Computed values

Ti (No. 191), sheared by +2.4% between the [11-20] and [1-100] axes by r²SCAN → theoretical E_gap 0.0 eV; vs experiment: unstrained Ti (P63/mmc): band gap 0 eV (a metal, no gap)
O9Pb3Sn2Ta (No. 164) by PBEsol → V/N 14 Å^3/atom
F8InLi2Ni (No. 65), at 6 GPa by TASK → theoretical E_gap 0.5 eV
C6H5FN2 (No. 2) by PET-MAD-S 1.6+D3(BJ) (machine-learned potential) → V/N 10 Å^3/atom
Ba2Ga4Hg3Pd (No. 115), using the Ba2PdAu3Ga4 cell parameters by r²SCAN → electronic density of states near the Fermi level (within about 0.2 eV) 0.409 states/eV per atom
CNNb2Ti2 (No. 156) by MS2 → electronic density of states near the Fermi level (within about 0.2 eV) 0.675 states/eV per atom
NiAs-type AuSn, +1.5% strain applied along the [0001] axis by LAK (remark: doubtful) → strain-induced change in total energy 1.296 meV atom⁻¹
ordered Sc0.25In0.5Ga0.25N (No. 65) by HSE06 → V/N 12 Å^3/atom
Ir2PdSi2 (No. 164) by PET-OMat-S (machine-learned potential) → V/N 15 Å^3/atom
OsTa4 (No. 87) by HSE06 → K0 246 GPa
Bi3Sb2Se2 (No. 12) by r²SCAN → electronic density of states near the Fermi level (within about 0.2 eV) 0.273 states/eV per atom
Cu3HgPd (No. 15) by r2SCAN+rVV10 → ΔHf 0.0 eV atom⁻¹
Cs2SiZn (No. 63) by r²SCAN → theoretical minimum vertical band gap 0.720 eV
C17H10N5O8Te4 (No. 2) by r2SCAN+D3(BJ) (remark: doubtful: the cell isn't fully relaxed) → V/N 13 Å^3/atom
AuPt3 (No. 221) by PBEsol → V/N 15 Å^3/atom
CrRuSb2 (No. 26), UUDD spin arrangement by PBEsol → electronic density of states near the Fermi level (within about 0.4 eV) 0.717 states/eV per atom, maximum site-projected spin moment 2.572 μB
Al4Co3 (No. 139) by PBEsol → magnetization M 0.3 μB per atom
Au3V (No. 221), tetrahedral magnetic structure by LDA → electronic density of states near the Fermi level (within about 0.4 eV) 1.252 states/eV per atom, maximum site-projected spin moment 2.449 μB, total energy difference ΔE relative to the FM-initialised state 131.1 meV per V atom
C7H6N4S (No. 2), at 0.5 GPa by DD-RSH-CAM → theoretical E_gap 4.2 eV
Cl6GaInMn (No. 149), AFM, alternating (10-10) planes by HSE06 (remark: doubtful: it includes the strain energy of another functional's geometry) → energy relative to the FM-initialized state 1.34 meV per Mn atom
BaMnP2V (No. 119) by HSE06 (remark: doubtful) → magnetization M 0.4 μB per atom
CuSbSn (No. 216) by r²SCAN → a-axis length 6.516 angstrom, calculated density 7.298 g/cm^3, mean NN distance 2.822 angstrom
AsFeTa (No. 189) by HSE06 (remark: doubtful: it relaxed to a cell whose proportions differ from the given one's by over 8%) → V/N 15 Å^3/atom
DySe2Tl (No. 166) by AM05+U (remark: doubtful: the run may have ended in a false, metastable or unconverged electronic or spin state) → magnetization M 1.2 μB per atom
F3IK2Pd (No. 38) by SevenNet-l3i5 (machine-learned potential) → Voigt–Reuss–Hill shear modulus 7.57 GPa, VRH Young's modulus 20.00 GPa, ν (Hill average) 0.321, isotropic aggregate VP 2.689 km s⁻¹, polycrystalline transverse sound velocity 1.382 km s⁻¹, Debye temperature from elastic wave velocities 164.3 K
MoSe4Zr (No. 8) by HSE06+D3(BJ) → electronic density of states near the Fermi level (within about 0.2 eV) 0.207 states/eV per atom
LaS2Tl (No. 166), using the LaTlSe2 cell parameters by r²SCAN → C13 12.61 GPa, C33 42.55 GPa, C44 12.67 GPa, ν (Hill average) 0.238, isotropic aggregate VP 3.113 km s⁻¹, polycrystalline transverse sound velocity 1.824 km s⁻¹
ordered CdS0.25Se0.75 (No. 12) by HSE06 → theoretical minimum vertical band gap 0.548 eV
Al3As2In3P4 (No. 156) by GFN1-xTB (tight binding) → C44 21.93 GPa, ν (Hill average) 0.343, empirically predicted hardness HV 3.479 GPa, isotropic aggregate VP 4.859 km s⁻¹, polycrystalline transverse sound velocity 2.377 km s⁻¹, Debye temperature from elastic wave velocities 276.6 K
SnSTe (Aem2) by r2SCAN+rVV10 → V/N 28 Å^3/atom
Si4Zr5 (No. 166), biaxial ε∥ = +2.25%, (0001) plane by SG4 → electronic density of states near the Fermi level (within about 0.2 eV) 0.386 states/eV per atom, mean in-plane normal stress in the tension-positive convention 1.369 GPa
SrNiRuGe2 (I-4m2), +1.6% biaxial strain in the (100) plane by r²SCAN → electronic density of states near the Fermi level (within about 0.2 eV) 0.327 states/eV per atom, strain-induced change in total energy 3.995 meV atom⁻¹, mean in-plane normal stress in the tension-positive convention 2.229 GPa